RPBE predicts that Ni on Ru's site in Ru2Al3 [I4/mmm] (remark: not checked against measurements) has a formation energy above that of the most favorable Ni site, at the Ru-rich extreme where the formation energy of a native defect falls to zero of 0.86 eV, a formation energy above that of the most favorable Ni site, at the Al-rich extreme where the formation energy of a native defect falls to zero of 0.00 eV and a formation energy above that of the most favorable Ni site, for chemical potentials at the middle of their allowed range of 0.00 eV.

RPBE predicts that Ni replacing Al in Al3 Zr1 [#139] (4c sublattice of Al, Strukturbericht D0_23) (remark: not checked against measurements) has a formation energy above that of the most favorable Ni site, at the Al-rich extreme where the formation energy of a native defect falls to zero of 0.76 eV, a formation energy above that of the most favorable Ni site, at the Zr-rich extreme where the formation energy of a native defect falls to zero of 0.00 eV and a formation energy above that of the most favorable Ni site, for chemical potentials at the middle of their allowed range of 0.00 eV.

r2SCAN gives off-center Ni on the Ti site in Si2 Ti1 [#63] (remark: not checked against measurements) a formation energy above that of the most favorable Ni site, at the Ti-rich extreme where the formation energy of a native defect falls to zero of 3.26 eV, a formation energy above that of the most favorable Ni site, at the Si-rich extreme where the formation energy of a native defect falls to zero of 0.00 eV and a formation energy above that of the most favorable Ni site, for chemical potentials at the middle of their allowed range of 1.43 eV.

PBEsol gives Ni replacing Al in Al3 Nb1 [#139] (Al 2b site, D0_22 structure) (remark: not checked against measurements; it's magnetic in only some functionals) a formation energy above that of the most favorable Ni site, at the Al-rich extreme where the formation energy of a native defect falls to zero of 2.35 eV, a formation energy above that of the most favorable Ni site, at the Nb-rich extreme where the formation energy of a native defect falls to zero of 0.62 eV and a formation energy above that of the most favorable Ni site, for chemical potentials at the middle of their allowed range of 0.62 eV.

r2SCAN gives Ni replacing Al in Al1 Mo3 [#223] (remark: not checked against measurements) a formation energy above that of the most favorable Ni site, at the Mo-rich extreme where the formation energy of a native defect falls to zero of 0.00 eV, a formation energy above that of the most favorable Ni site, at the Al-rich extreme where the formation energy of a native defect falls to zero of 0.87 eV and a formation energy above that of the most favorable Ni site, for chemical potentials at the middle of their allowed range of 0.00 eV.

PBEsol predicts that Ni replacing Si in Si2 Zr1 [#63] (4c Si position, closest atom Si at 2.39 Å) (remark: not checked against measurements) has a formation energy above that of the most favorable Ni site, at the Zr-rich extreme where the formation energy of a native defect falls to zero of 0.07 eV, a formation energy above that of the most favorable Ni site, at the Si-rich extreme where the formation energy of a native defect falls to zero of 1.45 eV and a formation energy above that of the most favorable Ni site, for chemical potentials at the middle of their allowed range of 0.07 eV.

PBEsol gives Ni on Mo's site in Mo3Si [Pm-3n] (remark: not checked against measurements) a formation energy above that of the most favorable Ni site, at the Mo-rich extreme where the formation energy of a native defect falls to zero of 2.54 eV, a formation energy above that of the most favorable Ni site, at the Si-rich extreme where the formation energy of a native defect falls to zero of 0.00 eV and a formation energy above that of the most favorable Ni site, for chemical potentials at the middle of their allowed range of 0.68 eV.

r2SCAN predicts that Ni replacing Rh in Al1 Rh1 [#221] (remark: not checked against measurements) has a formation energy above that of the most favorable Ni site, at the Rh-rich extreme where the formation energy of a native defect falls to zero of 1.30 eV, a formation energy above that of the most favorable Ni site, at the Al-rich extreme where the formation energy of a native defect falls to zero of 0.00 eV and a formation energy above that of the most favorable Ni site, for chemical potentials at the middle of their allowed range of 0.00 eV.

PBEsol gives Ni replacing Si in Si2 V1 [#180] (remark: not checked against measurements) a formation energy above that of the most favorable Ni site, at the V-rich extreme where the formation energy of a native defect falls to zero of 0.00 eV, a formation energy above that of the most favorable Ni site, at the Si-rich extreme where the formation energy of a native defect falls to zero of 3.36 eV and a formation energy above that of the most favorable Ni site, for chemical potentials at the middle of their allowed range of 0.70 eV.